Simulation summary

bare β-Si3N4 (0001) surface, S atom (in F2S; bonded to 2 F, and to 2 N of the surface) of reacted SF6 (split into F2S (on N) and 4 × F (on Si)), coverage 0.67 per nm² | HSE06 ΔSCF on r²SCAN+rVV10 geometries (remark: not checked against measurements; the surface is metastable, as it has a lower form; other products may be lower) | ΔBE(S 2p3/2) vs. gas-phase SF6 (reference S bonded to 6 F) -5.21 eV
bare 4H-SiC(11-20), S atom (bonded to H and C, and to Si of the surface) of intact adsorbed EtSH, coverage 0.93 per nm² | PBEsol ΔSCF on r²SCAN+rVV10 geometries (remark: not checked against measurements; at best metastable, as a reacted form is lower) | ΔE_B(S 2p3/2) relative to S bound to H and C in C₂H₅SH(g) 0.43 eV
monoclinic ZrO2(-111) hydroxylated to 4.5 bridged OH groups/nm², S atom (in OS; bonded to O, and to 2 O of the surface) of reacted SOCl2 (split into OS (on O and Zr), HCl (with H from the slab, on Zr) and Cl (on Zr)), coverage 0.75 per nm² | r²SCAN ΔSCF on r²SCAN+rVV10 geometries (remark: not checked against measurements; other products may be lower) | S 2p3/2 XPS peak shift on the binding-energy scale (zero at S bonded to O and 2 Cl in gas-phase SOCl2) -2.20 eV | S 2p3/2 CLS, initial-state component, relative to S bonded to O and 2 Cl in SOCl2(g) -0.81 eV | CLS_FS of S 2p3/2 with respect to S bonded to O and 2 Cl in gaseous SOCl2 -1.39 eV
La2O3(0001) (hexagonal phase, clean surface), S atom (in F4S; bonded to 4 F) of reacted SF6 (split into F4S (on La) and 2 × F (on La)), coverage 0.83 per nm² | HSE06 ΔSCF on r²SCAN+rVV10 geometries (remark: not checked against measurements; other products may be lower; a little less sure, as it converged slowly) | ΔBE(S 2p3/2) vs. gas-phase SF6 (reference S bonded to 6 F) -5.10 eV
chlorinated rutile TiO2(110), with 2.6 terminal Cl and 2.6 bridging Cl per nm², S atom (bonded to H and C, and to Ti of the surface; donating an H bond to O) of intact adsorbed EtSH, coverage 0.87 per nm² | HSE06 ΔSCF on r²SCAN+rVV10 geometries (remark: not checked against measurements) | ΔE_B(S 2p3/2) relative to S bound to H and C in C₂H₅SH(g) 0.28 eV
(101) face of alpha-cristobalite SiO2 carrying 4.9 hydroxyls per square nanometre as single silanols, S atom (in HNiS; bonded to H and Ni; accepting an H bond from O) of the adsorbed product of the step O-Ni(C5H5)* + H2S → O-Ni(SH)* + CpH (earlier: NiCp2 binds at O-H and loses Cp as CpH), coverage 0.61 per nm² | r²SCAN ΔSCF on r²SCAN+rVV10 geometries (remark: not checked against measurements; the product may have lower forms) | ΔBE(S 2p3/2) vs. gas-phase H2S (reference S bonded to 2 H) -1.63 eV | S 2p3/2 initial-state shift vs. S bound to 2 H in H2S(g) 0.39 eV | screening term in ΔE_B(S 2p3/2) relative to S bound to 2 H in H2S(g) -2.02 eV
hydroxylated β-Ga2O3(010), with 5.8 terminal OH and 5.8 bridging OH per nm², S atom (in SH; bonded to H, and to Ga of the surface; accepting an H bond from O) of the adsorbed product of the step OH* + H2S → SH* + H2O, coverage 0.73 per nm² | PBEsol ΔSCF on r²SCAN+rVV10 geometries (remark: not checked against measurements; the product may have lower forms) | ΔBE(S 2p3/2) vs. gas-phase H2S (reference S bonded to 2 H) -2.95 eV